Calculated properties

r²SCAN predicts that triclinic ordered MgSb₀.₂₅As₁.₇₅ (space group P1, triclinic) has a volume of 27.9 Å³ per atom. SevenNet-0 (machine-learned potential) gives trigonal terbium oxysulfide (space group P-3m1, trigonal) a volume of 16.9 Å³ per atom.